Q: What does MS2 give for GaNb2O8Sc in C222 (remark: doubtful: it includes the strain energy of another functional's geometry)?
A: The energy of formation is -2.84 eV/atom.